tetragonal TiSrO3, manganese replacing titanium, charge 0, spin 3/2, about C1 symmetry, nucleus: Sr with 12 O at 2.67 to 2.88 Å, 3.34 Å from the atom with the most spin, mean of 6 alike; hybrid DFT (HSE06) (remark: some of the distortion may be the host's own; its structure isn't quite that of the measured centre; the isotropic part lacks core polarization); smallest-magnitude principal value of the ⁸⁷Sr hyperfine tensor -0.26 MHz; ⁸⁷Sr A-tensor principal component (second largest in magnitude) -0.27 MHz; strontium-87 hyperfine tensor eigenvalue with the largest absolute value -0.54 MHz
baddeleyite (ZrO2), strontium replacing zirconium, charge -1, spin 1/2, about C1 symmetry, nucleus: Sr with 7 O at 2.29 to 2.49 Å, part of the defect, 2.38 Å from the atom with the most spin; hybrid DFT (HSE06) (remark: this charge is never the stable one; the isotropic part lacks core polarization); smallest-magnitude principal value of the ⁸⁷Sr hyperfine tensor -11.4 MHz; ⁸⁷Sr A-tensor principal component (second largest in magnitude) -11.5 MHz; strontium-87 hyperfine tensor eigenvalue with the largest absolute value -27.2 MHz